Computed values

Compound & Case & Theory & Remark & Electron barrier with polarization pointing away from the electrode minus that with it pointing toward the electrode [eV] \\
\hline
polar Pca2_1 Hf$_{0.5}$Zr$_{0.5}$O$_2$(001) slab between the Ti faces of two TiN(111) electrodes shorted together & 8 cation planes thick, ordered alloy, rock-salt TiN strained to fit the film, abrupt single-domain model, polarization counted from cubic fluorite, with Ti in place of all the outermost cations at its top interface, at the top electrode & r2SCAN+rVV10 & this method missed its lab check; sensitive to spin; electrons in the film probably pin an interface's barrier; includes any change in the interface's bonding & 0.65 \\
shorted FeCAP made of (001)-oriented Pca21 Hf$_{0.5}$Zr$_{0.5}$O$_2$ and W(110) electrodes & 8 cation planes thick, ordered alloy, bcc W strained to fit the film, abrupt single-domain model, polarization counted from cubic fluorite, with 1 O added for each outermost cation at its top interface, at the top electrode & RPBE on r2SCAN+rVV10 geometries & the same calculation in r2SCAN+rVV10 missed its lab check; includes any change in the interface's bonding & 0.53 \\